Computed values

Crystal, Space group, Case, Method, Remark, Result
AgCuAl4(11-20) surface, P3m1, 4.2 Å film, r2SCAN meta-GGA, "doubtful: the cells may differ in a second way, such as a distortion that only some of them made, so their differences needn't come from the stated change", mean distance to the nearest neighbour 2.552 Å
Mg4PdBi(001) surface, C2/c, 7.9 Å film, r2SCAN meta-GGA, -, mean distance to the nearest neighbour 2.694 Å; distance between the film's outermost nuclei 6.783 Å; shortest distance between two atoms 2.616 Å
pyrite-type GeN2(001) surface, -, 4.7 Å film, HSE06 hybrid DFT, -, mean distance to the nearest neighbour 1.605 Å; distance between the film's outermost nuclei 3.256 Å; shortest distance between two atoms 1.456 Å
BaZnO2(100) surface, Pnma, 9.0 Å film, HSE06 hybrid DFT, -, mean distance to the nearest neighbour 2.051 Å; distance between the film's outermost nuclei 7.703 Å; shortest distance between two atoms 1.813 Å
MgAu7Al2(110) surface, I4/mmm, 8.5 Å film, r2SCAN meta-GGA, -, mean distance to the nearest neighbour 2.626 Å; distance between the film's outermost nuclei 6.606 Å; shortest distance between two atoms 2.554 Å
PbSnO3(11-20) surface, R-3, 8.2 Å film, r2SCAN meta-GGA, -, mean distance to the nearest neighbour 2.090 Å; distance between the film's outermost nuclei 7.386 Å; shortest distance between two atoms 2.003 Å
Co4PdAl5(101) surface, P4/mmm, 11.0 Å film, r2SCAN meta-GGA, -, mean distance to the nearest neighbour 2.455 Å; distance between the film's outermost nuclei 10.62 Å; shortest distance between two atoms 2.377 Å
Sr3Cu2In4(110) surface, C2/m, 8.6 Å film, r2SCAN meta-GGA, -, mean distance to the nearest neighbour 2.860 Å; distance between the film's outermost nuclei 6.946 Å; shortest distance between two atoms 2.664 Å